r2SCAN molecular dynamics run on InGaAs₂, Ga PKA, CuAu-ordered zinc-blende lattice, recoiling atom coordinated by 4 As, 144-atom supercell at 0 K, launched along [0.33 -1 -0.5] (25° from the nearest bonded neighbour), 1.0 Å impact parameter on the As atom 2.3 Å ahead finished: peak kinetic energy of the most energetic secondary recoil for a primary recoil of 6.91 eV = 3.0 eV, peak kinetic energy of the most energetic secondary recoil for a primary recoil of 8.29 eV = 3.7 eV, peak kinetic energy of the most energetic secondary recoil for a primary recoil of 9.95 eV = 4.4 eV, peak kinetic energy of the most energetic secondary recoil for a primary recoil of 10.9 eV = 4.8 eV, peak kinetic energy of the most energetic secondary recoil for a primary recoil of 11.9 eV = 5.2 eV, peak kinetic energy of the most energetic secondary recoil for a primary recoil of 14.3 eV = 6.2 eV
HISS run on O vacancy with 2 N in place of 2 O beside it near the interface of orthorhombic HfO2(100) on amorphous SiO2, 0.7 Å from interface 1, on the orthorhombic HfO₂ side (remark: one site in one model; a lower state of another sort isn't counted; involves a charge at which two N have bonded as N2 or its anion; the defect moves or rebonds away from this site; includes a wider rearrangement of the stack; not checked against measurements) finished: passivation reaction energy (negative if exothermic) exchanging atoms with N2 molecules and O2 molecules (Fermi level at mid-gap of orthorhombic HfO2) = 6.60 eV
harmonic transition-state theory on optB88-vdW//rev-vdW-DF2 run on reaction Mo((CH3)3CN)2(N(CH3)2)2* → Mo((CH3)3CN)(N(CH3)2)2* + (CH3)3CN* on Si-terminated tetragonal MoSi2(112) precovered with 19.4 Mo per nm², surface cell area 1.65 nm² (remark: the same calculation in rev-vdW-DF2 missed its lab check on clean surfaces' barriers; only an estimate, as no saddle converged; may be too fast, as any rise to the separated fragments isn't counted) finished: log10 of the reaction probability per gas-surface collision at 300 °C = 0.0
r2SCAN+rVV10 run on Pt(001)/P4mm-BaTiO₃(001)/Pt(001) junction in short circuit, 17 cation planes thick, ending in TiO2, fcc Pt strained to fit the film, abrupt single-domain model, with Nb in place of all the outermost cations at its top interface, polarized toward the top interface, reached by spontaneous reversal from the opposite polarity, planes counted from the interface that the polarization points away from (remark: not checked against measurements) finished: out-of-plane polar off-centering of cations relative to anions in cation plane 1 = 0.06 Å, out-of-plane polar off-centering of cations relative to anions in cation plane 2 = 0.14 Å, out-of-plane polar off-centering of cations relative to anions in cation plane 3 = 0.15 Å, out-of-plane polar off-centering of cations relative to anions in cation plane 4 = 0.14 Å, out-of-plane polar off-centering of cations relative to anions in cation plane 5 = 0.15 Å, out-of-plane polar off-centering of cations relative to anions in cation plane 6 = 0.14 Å
HSE06 hybrid DFT run on zincblende silicon carbide, Cu(Si) defect, 3C polytype, charge -1, spin 1, about C3v symmetry, nucleus: C with 3 Si at 1.84 to 1.86 Å and 1 Cu at 2.02 Å, 2.02 Å from the atom with the most spin, mean of 3 alike finished: isotropic ¹³C hyperfine coupling constant = 33.2 MHz, ¹³C anisotropic hyperfine parameter b (A∥ = a + 2b) = 14.6 MHz, integrated spin magnetization in the atom's Voronoi volume = 0.321 electrons, site-projected net spin of s character (PAW sphere) = 0.015 electrons, p-orbital spin population in the atom's PAW sphere = 0.171 electrons
r2SCAN meta-GGA run on wurtzite beryllium oxide (P6₃mc), B(Be)-B(Be) complex, lowest-energy structure taken separately for each charge (remark: not checked against measurements) finished: minimum principal component of the elastic dipole tensor for q = 0 (positive = expansive) = -10.6 eV, middle principal value of the elastic dipole tensor Pij at q = 0 (positive = expands the crystal) = 0.0 eV, P1 in the 0 charge state (elastic dipole principal values ordered P1 ≥ P2 ≥ P3, positive for dilatation of the crystal) = 21.0 eV
ωB97M-V/SMD//B3LYP-D4 run on the aqueous oxidation of the Ge-Si bond of GeH2(OH)-SiH3 (a cluster model of SiGe) by H2O2 with HF, 3 further explicit waters, etchant at 1 mol/L, its parts already together, multistep oxidation (remark: this method missed its lab check; the change with temperature is unreliable; ωB97M-V's barriers for Ge and SiGe are far above those from measured etch rates) finished: Gibbs free energy barrier at 80 °C (largest rise from the reactants or any preceding minimum) = 87.3 kJ/mol, base-10 logarithm of the per-bond Eyring rate in s⁻¹ at 80 °C and a pre-associated etchant concentration of 1 mol L⁻¹ = 0.0
ωB97M-V/SMD//B3LYP-D4 run on the first intermediate in the aqueous cleavage of the Ge-Ge bond of Ge(OH)2-Ge on an edge of a ten-atom cage cut from germanium and capped with H, as on a (100) face (a cluster model of germanium) by F⁻, 3 further explicit waters, etchant at 1 mol/L, associative path; at this point: adduct finished: Wiberg index of the scissile Ge–Ge bond to the leaving group = 0.91, net atomic charge of the germanium centre from intrinsic atomic orbitals = 0.98 e, q_IAO(leaving Ge) = 0.02 e, Ge-F Wiberg bond order (new bond) = 0.27
DFT-LDA run on Gd–Ti co-doped polar o-phase Hf₀.₅Zr₀.₅O₂ (Pca2_1) with Gd on 6.25% and Ti on 3.12% of cation sites, compensated by vacancies on 1.56% of O sites, zero stress, single Zr₁₅Hf₁₄Gd₂TiO₆₃ SQS, single domain, axis 1 ∥ long axis, axis 3 ∥ P (fluorite reference) (remark: not checked against measurements; functionals disagree widely) finished: thin-film piezoelectric coefficient d33,f along c, substrate-clamped = -3.26 pm/V
RPBE-D3//r2SCAN+rVV10 run on XeF2 adsorbed on GaN(0001), with NH2 on three in four of the top Ga atoms and NH3 on the rest, coverage 0.95 per nm², reacted: split into Xe (unbound) and 2 × F (unbound), 2 Xe-F bonds opened (remark: not checked against measurements; the slab has an unscreened polarization field; other products may be lower) finished: reaction energy for chemisorption from the gas, with reaction at the surface (negative = exothermic) = -3.07 eV
BEEF-vdW on rev-vdW-DF2 geometries run on adsorbate-free Cu(100) surface, ordered monolayer of the carboxylic acid C7HF5O2 (R-COOH → RCOO* + ½ H2, R = pentafluorophenyl) (remark: this kind of calculation missed its lab check) finished: molecular areal density of lowest energy per molecule (candidates 2.63, 3.16 and 3.94) = 3.94 molecules/nm²
HSE06 ΔSCF on r2SCAN+rVV10 geometries run on (101) surface of α-cristobalite SiO₂ with a single-silanol density of 4.9 nm⁻², C atom (in C5H5MgO3; bonded to H and 2 C; C-C 1.34 to 1.47 Å) of the adsorbed product of the step O-Mg(C5H5)* + O3 → O-Mg(C5H5O3)* (earlier: MgCp2 binds at O-H and loses Cp as CpH), 0.61 nm⁻² coverage (remark: its lab check passed, but had no case like this; the product may have lower forms) finished: C 1s core ionization energy (relative to the vacuum level of the surface with no adsorbate, calibrated using one experimental peak) = 289.54 eV
r2SCAN meta-GGA run on InGaZnO4 (R3m) with Hf on 4% of the In sites (4.9×10²⁰ cm⁻³), crystal with Ga and Zn in separate layers, periodic array of neutral dopants, at the undoped r2SCAN lattice, site symmetry 3m, no spin-orbit coupling (remark: not checked against measurements; another form is close in energy, and other methods may prefer it) finished: number of free electrons per dopant atom = 1
LAK on r2SCAN geometries run on amorphous In-Ga-Zn-O (In:Ga:Zn = 1:3:2), O atom (bonded to 1 In and 3 Zn; to 1 In and 2 Zn without the defect; 3.14 Å from the defect) at an O vacancy (charge 0; the missing O was bonded to 2 In and 2 Zn; nearest metals Zn at 1.4 Å, In at 1.8 Å, Zn at 2.3 Å, In at 3.1 Å and Zn at 3.2 Å) (remark: such values missed their lab check; a learned potential made the glass) finished: NQCC C_Q for ¹⁷O = -3.01 MHz
LAK on r2SCAN geometries run on amorphous In-Ga-Zn oxide (In:Ga:Zn = 2:3:1), In atom (neighbours O at 2.08, 2.10, 2.13, 2.19 and 2.31 Å; nearest metal Ga at 3.03 Å; 5.51 Å from the defect) at an O vacancy holding one H (charge 0; as H on metal; the missing O was bonded to 1 In and 2 Ga; nearest metals Ga at 1.8 Å, Ga at 2.0 Å, In at 2.5 Å, In at 2.6 Å and Ga at 3.5 Å) (remark: not checked against measurements; a learned potential made the glass; it may ionize in a larger cell; the isotropic part lacks core polarization; this form is never the stable one in HSE06) finished: ¹¹⁵In hyperfine tensor average (Axx + Ayy + Azz)/3 = 302 MHz, A_min(¹¹⁵In) (hyperfine principal value of smallest magnitude) = 299 MHz, principal hyperfine parameter Aii of ¹¹⁵In (second largest in magnitude) = 300 MHz, ¹¹⁵In HFCC (largest-magnitude principal component) = 307 MHz
ωB97M-V/SMD//B3LYP-D4 run on aqueous cleavage of the Si-O bond of Si(OSiH3)2(O⁻)-OSiH3 (a cluster model of SiO2 in an alkali) by HF, associative attack at 1 molar etchant, with 3 more water molecules included explicitly (remark: this method missed its lab check) finished: reactant complex (RC) electronic energy relative to infinitely separated reactants = -90.7 kJ/mol, electronic energy ΔE of the first TS (formation of the silicon-fluorine bond) with the isolated reactants as zero = -78.8 kJ/mol, ΔEel(separated reactants → intermediate adduct) = -97.5 kJ/mol, electronic energy of the second saddle point (Si-O breaking) relative to the separated-reactant asymptote = -45.1 kJ/mol, electronic energy of the post-reactive complex measured from the reactants at infinite separation = -76.8 kJ/mol